First-principles data

We ran DFT-r2SCAN on TiO2(B) and found that its shortest interatomic distance involving Ti is 1.770 angstrom.